First-principles data

Crystal, Case, Theory, Remark, Vertical ionization energy [eV], Adiabatic ionization energy [eV], Vertical electron affinity [eV], Adiabatic electron affinity [eV], Anion vertical detachment energy [eV]
gaseous GeMeBr3, name: tribromo(methyl)germane, ωB97M-V//ωB97X-D3(BJ), not checked against measurements, 10.58, 9.91, 0.26, 1.60, 3.07